anatase HfO2 in #141 | revPBE (remark: doubtful: it includes the strain energy of another functional's geometry) | energy relative to the fluorite phase: -115.5 meV/atom